When AlH3(N(CH3)3) on the (111) surface of platinum is calculated with rev-vdW-DF2, the Al-N bond length within the adsorbate is 2.12 Å, the C-N bond length within the adsorbate is 1.47 Å and the Al-H bond length within the adsorbate is 1.60 Å.